Computed values

crystal	symmetry	functional	result
orthorhombic NaZnFe2(PO4)3	P212121	r2SCAN+U	hull distance 6 meV per atom; ρ 3.45 g/cm3
trigonal RbCaUCl6	P-31c	r2SCAN+U	m_e* (DOS) 8.5 mₑ; effective DOS N_c (T = 300 K) 6.3e+20 per cm³; energy offset of the next same-spin conduction band 0.00 eV; absolute energy difference between the majority- and minority-spin conduction band edges 0.52 eV; density of states effective mass of holes 37 mₑ; effective valence band density of states (300 K) 5.6e+21 per cm³
Sc4RuInGa2	R-3m	r²SCAN	closest Sc–Ru contact distance 2.72 Å; closest Sc–Ga contact distance 2.79 Å; closest Sc–In contact distance 2.97 Å
tetragonal Ca2LaSn	P4/mmm	r²SCAN	ε″ (interband, 3 eV) 8.5; ε″ (interband, 5 eV) 8.6
hexagonal V2TeSe3	P-6m2	r2SCAN+rVV10	mean V Bader volume 10.3 Å^3; mean Te Bader volume 30.3 Å^3; mean Se Bader volume 26.8 Å^3
trigonal Na2GeTeO6	P-31c	r²SCAN	band gap pressure coefficient 61.7 meV/GPa; theoretical volumetric deformation potential of the energy gap -5.22 eV; theoretical volume deformation potential of the minimum direct band gap -5.37 eV; hydrostatic bulk modulus 84.6 GPa
tetragonal Ta5W4Cr	P4/mmm	r²SCAN	N(E_F) 0.75 per eV per atom
orthorhombic Ba3CuSb2O9	Cmc21	r²SCAN	hole effective mass along the b axis 2.1 mₑ; hole eff. mass (a direction) 7.6 mₑ
tetragonal NiMnN2	I-42d	r²SCAN	formation energy per atom -0.16 eV atom⁻¹
hexagonal Zr4InSbN2	P-6m2	r²SCAN	real part of the dielectric function at 633 nm -0.88; imaginary part of the dielectric function at 633 nm 22
NiAs-type manganese selenide	-	r²SCAN	closest Mn–Se contact distance 2.70 Å
GaNb4Te4Se4	F-43m	r2SCAN+rVV10	average volume per atom 25.3 A^3/atom